Calculated properties

Task: estimate the rVV10 result for an isolated sheet of CuRuBr$_6$ (C2/m, monoclinic) (number of layers: 1).
Answer: cleaving energy 0.35 J/m2